{"formula": "Pb2ZrVO6 (lead zirconium vanadium oxide)", "sg": "I4mm, no. 107", "case": "gap: HSE06, wavelength: 589, thickness: 500", "xc": "r2SCAN+U with independent particles and HSE06's gap, at long wavelengths", "static refractive index in the independent-particle approximation": 2.29, "long-wavelength birefringence in the independent-particle approximation": 0.052}
{"formula": "tetragonal Ag2HgI4", "case": "gap: HSE06, wavelength: 450, thickness: 500", "xc": "r2SCAN+rVV10 with independent particles and HSE06's gap, at long wavelengths", "static refractive index in the independent-particle approximation": 2.28, "long-wavelength birefringence in the independent-particle approximation": 0.008}
{"formula": "M-type LuTaO4", "sg": "C2/c", "case": "gap: HSE06, wavelength: 589, thickness: 500", "xc": "r2SCAN with independent particles and HSE06's gap, at long wavelengths", "static refractive index in the independent-particle approximation": 2.07, "long-wavelength birefringence in the independent-particle approximation": 0.096}
{"formula": "Na3Lu5Au2O10 (sodium lutetium gold oxide)", "sg": "R-3m, no. 166", "case": "gap: HSE06, wavelength: 589, thickness: 500", "xc": "r2SCAN with independent particles and HSE06's gap, at long wavelengths", "static refractive index in the independent-particle approximation": 2.09, "long-wavelength birefringence in the independent-particle approximation": 0.141}